First-principles data

Task: estimate the r²SCAN ΔSCF on r²SCAN+rVV10 geometries result for a C atom (in C9H23HfN2O; bonded to 3 H and N; 3.9 Å above the adsorbate-free surface's top heavy atom) of the adsorbed product of the step O-Hf(NEtMe)3* + iPrOH → O-Hf(NEtMe)2(OiPr)* + HNEtMe (earlier: Hf(NEtMe)4 binds at O-H and loses NEtMe as HNEtMe) on α-cristobalite SiO2(101) with 4.9 single silanols per nm² (coverage 0.61 per nm²) (remark: its lab check passed, but had no case like this; the product may have lower forms).
Answer: core-level C 1s binding energy (from the vacuum level of the adsorbate-free surface, calibrated to one measured line) 290.61 eV

Task: estimate the r²SCAN ΔSCF on r²SCAN+rVV10 geometries result for a surface C atom (bonded to 4 Si; 1.5 Å below the surface's top heavy atom; one of 8 alike) of bare 4H-SiC(11-20).
Answer: core-level C 1s binding energy (from the vacuum level, calibrated to one measured line) 287.97 eV, core-level C 1s binding-energy shift (relative to the substrate's own line) 0.16 eV, initial-state part of the C 1s shift (relative to the substrate's own line) 0.14 eV and final-state (screening) part of the C 1s shift (relative to the substrate's own line) 0.02 eV